O at an interstitial site in amorphous In-Ga-Zn oxide (In:Ga:Zn = 2:1:3 at. ratio), at a site where it rests at charge 0 as a peroxide ion, with O bonded to Ga at 1.91 Å, In at 2.38 Å, and O bonded to Zn at 2.01 Å, Zn at 2.02 Å, Zn at 2.15 Å, Fermi level at the conduction band minimum, against ½O2; DFT-HSE06 (remark: a learned potential made the glass; not checked against measurements, and a related check on crystals missed; one site in one model); formation energy (charge 0): 0.96 eV